transfer of an acetylacetonate ligand from Ru(acac)(CO)* to the Ru(10-15) surface, leaving Ru(CO)*, acac: acetylacetonate
functional: RPBE//rev-vdW-DF2
remark: the barrier may be too low, as DFT didn't follow the whole path
intrinsic activation energy of the surface step, from the adsorbed reactant: 0.42 eV

loss of one H atom from adsorbed N2H4 to the Rh(111) surface, leaving NH2NH* and H*, at a CH2CHCH2 precoverage of 2.0 per nm², slab area 1.01 × 10⁻¹⁴ cm² per cell
functional: r²SCAN+rVV10//rev-vdW-DF2
remark: the same calculation in rev-vdW-DF2 missed its lab check on clean surfaces' barriers; the slab's lower magnetic state isn't used
intrinsic activation energy of the surface step, from the adsorbed reactant: 0.70 eV
reverse E_a relative to isolated adsorbed products: 1.29 eV
transition-state destabilisation relative to the clean surface, both energies referenced to the gas (positive = less stable): 0.22 eV

BI3(ads) → BI2(ads) + I(ads) on Mo(110) at a B precoverage of 23.2 nm⁻², slab area 1.12 × 10⁻¹⁴ cm² per cell
functional: r²SCAN+rVV10//rev-vdW-DF2
remark: the same calculation in rev-vdW-DF2 missed its lab check on clean surfaces' barriers; an adsorbed state may be short-lived
intrinsic activation energy of the surface step, from the adsorbed reactant: 0.08 eV